Simulation summary

* In-Ga-Zn oxide (amorphous, 4:2:3 metal atomic ratio), O atom (bonded to 2 In, 1 Ga and 1 Zn; 3.15 Å from the defect) at interstitial H (charge -1; as a hydroxyl; nearest metals In at 2.6 Å, In at 2.7 Å, In at 3.0 Å, Zn at 3.0 Å and In at 3.2 Å): HSE06 on r2SCAN geometries (remark: such values missed their lab check; a learned potential made the glass; metals trap two of the electrons, and in HSE06 such forms are almost never as stable as charge +1) ¹⁷O C_Q -2.61 MHz
* OH-terminated amorphous TiO2 (4.1 OH nm⁻²), reaction O-[C3H9Si]* + Ru(EtCp)2 → O-Ru(EtCp)* + [C3H9Si]EtCp (Ru(EtCp)2 = bis(ethylcyclopentadienyl)ruthenium) at a full inhibitor layer of (dimethylamino)trimethylsilane (bound by SiMe3(NMe2) + H* → SiC3H9* + C2H7N; 3.4 per nm²), A = 1.46 nm², P = 10 Pa: transition-state theory on ωB97M-V//r2SCAN+rVV10 (remark: not checked against measurements; a higher saddle may lie on the way; one patch of a glass that a learned potential made; with estimated vibrations) Arrhenius parameter E_a for the rate constant from the adsorbed state at 250 °C 4.26 eV, log10 of the rate constant from the adsorbed state in s⁻¹ at 250 °C -28.3, log k_b (base 10, backward reaction, s⁻¹) at 250 °C 5.2, log10 of the reactive sticking coefficient at 250 °C -39.3
* layered hexagonal phase of GaN with a lutetium cation fraction of 8.33%, constrained to stay flat, zero stress, one Ga44Lu4N48 special quasirandom structure (SQS): r2SCAN+rVV10 average effective coordination number of Ga 3.6, average bond length l_av of Ga 1.953 angstrom, average effective coordination number of Lu 4.6, average bond length l_av of Lu 2.182 angstrom, average effective coordination number of N 3.6, average bond length l_av of N 1.964 angstrom
* cubic ZrB12 (Fm-3m): r2SCAN+rVV10//rev-vdW-DF2 (remark: not checked against measurements) Gibbs energy of formation, harmonic approximation, 200 °C -0.245 eV per atom, Gibbs energy of formation, harmonic approximation, 300 °C -0.246 eV per atom, Gibbs energy of formation, harmonic approximation, 400 °C -0.248 eV per atom